Simulation summary

According to GGA-PBEsol, the tetragonal HfAu5Zn4(110) surface in P4/mmm (slab thickness = 6.6 Å) (remark: doubtful) has a N(E) within ~0.2 eV of EF of 0.483 states/eV per atom. According to r²SCAN+rVV10, the orthorhombic Sc2Co2Zn(100) surface in Immm (slab thickness = 7.9 Å) has an E_vac − EF of 4.01 eV. At the r²SCAN level, Ge substituting for Te in NiAs-type MgTe in P63/mmc (2.78% Ge) (remark: doubtful) shows a highest spin moment of any atom of 0.732 μB. At the HISS level, the (100) surface of Co3Pd in I4/mmm (7.2 Å film) (remark: doubtful: the run may have ended in a false, metastable or unconverged electronic or spin state) shows a net magnetic moment μ of 1.53 Bohr magnetons per atom. According to HSE, tetragonal Rh2Pt3 in I4/mmm (remark: doubtful: it includes the strain energy of another functional's geometry) has an E_f of 0.00 eV per atom. At the GGA-PBEsol level, the orthorhombic Ti3Rh(001) surface in Cmcm (slab thickness = 17.5 Å) shows a N(E) within ~0.2 eV of EF of 1.153 states/eV per atom. According to r²SCAN+SOC, the hexagonal Y3RhGa3Sn2(10-10) surface in P-62m (slab thickness = 6.2 Å) has a calculated band gap of 0.00 eV. At the r²SCAN+D3(BJ) level, Au substituting for In in beta-InSe in P63/mmc (1 in 16) shows a unit cell dimension a of 4.055 Å, a lattice parameter c of 16.60 Å, a mean dopant–neighbour distance over the 4 closest atoms of 2.571 Å and a ΔV_atom/V_atom of -0.902 %. At the HISS level, a neutral indium monovacancy (V_In) in rhombohedral ordered In0.2Al0.8P0.8As0.2 in R3m (40-atom supercell) (remark: doubtful) shows a net spin magnetization integrated over the cell of 0.500 μB and a highest spin moment of any atom of 0.491 μB. At the HSE level, tantalum substituting for zirconium (Ta_Zr) in triclinic Zr2WTiTe8 in P-1 (1 out of 6) (remark: doubtful: it includes the strain energy of another functional's geometry) shows a substitutional energy of 1.33 eV. According to HSE, a neutral nitrogen monovacancy (V_N) (site 2 of 8) in monoclinic YInAl6N8 in Pm (supercell size: 32 atoms, reference: pure elements) (remark: doubtful: it includes the strain energy of another functional's geometry) has a formation enthalpy of 5.62 eV. According to r²SCAN+rVV10, neutral chromium on the tellurium site (Cr_Te) (next to 2 Cr and 1 V) in rhombohedral InCr3VTe8 in R3m (supercell size: 26 atoms, reference: pure elements) (remark: doubtful: it includes the strain energy of another functional's geometry) has a formation enthalpy of 2.45 eV. According to BEEF-vdW, a (10-10) thin film of Fe6Co5Ni (approx. thickness: 10 Å, orientation: {211} (parent cubic basis), substitution: Mo for outermost Fe) (remark: doubtful) has a highest spin moment of any atom of 2.790 μB. According to LDA, a neutral Bi vacancy in La2Pd2Bi in P4/mbm (30-atom cell) has a N(E) within ~0.4 eV of EF of 0.633 states/eV per atom. At the SCAN0 level, a neutral sulfur monovacancy (V_S) (5-fold site) in monoclinic K2CaSn2S4 in C2/m (27-atom supercell) shows a calculated largest spacing between adjacent energy levels near the Fermi level of 2.352 eV and a calculated energy gap between occupied and unoccupied states of 2.352 eV. According to rVV10, monoclinic Mn2GeBr6 in C2/m has a lowest zone-center optical phonon frequency (negative if imaginary) of 40.25 1/cm. At the r²SCAN level, the orthorhombic Cr2Fe(010) surface in Fmmm (slab thickness = 9.7 Å) (remark: doubtful) shows a slab thickness between the outermost nuclei of 7.979 Å. At the vdW-DF3-opt2 level, a neutral arsenic monovacancy (V_As) (site 4 of 5) in orthorhombic GaAl5PAs5 in Pmm2 (supercell size: 24 atoms, reference: pure elements) (remark: doubtful: it includes the strain energy of another functional's geometry) shows a formation enthalpy of 3.55 eV. At the GGA-PBEsol level, the (11-20) surface of In3GaAsSb3 in R3m (4.5 Å film) shows a VBM depth below vacuum of 4.90 eV. According to SOGGA, a neutral tellurium monovacancy (V_Te) (site 2 of 2) in monoclinic ordered ZnS0.4Se0.2Te0.4 in Cm (supercell size: 30 atoms, reference: pure elements) (remark: doubtful: it includes the strain energy of another functional's geometry) has a formation enthalpy of 3.01 eV. According to HSE, the (100) surface of RbLi2F3 in I4/mmm (9.6 Å film) has a VBM depth below vacuum of 8.27 eV. At the SCAN level, lithium substituting for zinc (Li_Zn) in chalcopyrite zinc tin antimonide (1 out of 8) (remark: doubtful: it includes the strain energy of another functional's geometry) shows a substitutional energy of -0.13 eV. According to HSE, a neutral Cu vacancy (site 1 of 3) in Au3Cu5 in Cmmm (32-atom cell, Cu-rich) (remark: doubtful: it includes the strain energy of another functional's geometry) has a formation enthalpy of 0.94 eV. According to MS-B86bl, the tetragonal SrPd2Sb2(100) surface in P4/nmm (slab thickness = 13.9 Å) has a N(E) within ~0.2 eV of EF of 0.463 states/eV per atom.